DFT results

crystal  space group  system  experimental value  functional  remark  result
Ga2F3  C2/m  P = 4 GPa  -  MS-PBEl  -  calculated smallest direct gap 3.054 eV
CaMnIrGe2  I-4m2  -  -  SevenNet-l3i5 (machine-learned potential)  -  lowest optical phonon at the zone centre (negative if imaginary) 82.98 cm⁻¹
Al2B2P3Sb  P3m1  -  -  r2SCAN  -  volume 17.6 Å³ per atom
Rh5Fe  P4/mmm  -  -  SevenNet-0 (machine-learned potential)  -  formation energy 0.04 eV per atom
Mg3Zn3Se5Te  P3m1  -  -  BLYP  -  hole mass (harmonic mean over directions) 0.326 m_e
6H-SiC  P6_3mc  -  hole mass 1 m_e (6H)  PBEsol  doubtful: the result may have an error that comes from the set-up or the analysis  hole mass (harmonic mean over directions) 0.623 m_e
Be2Sn2P3As  C2  -  -  HSE06  -  formation energy -0.28 eV per atom
MnPtAg2  P4/mmm  P = 2.5 GPa  -  BEEF-vdW  -  magnetic moment 1.18 μB per atom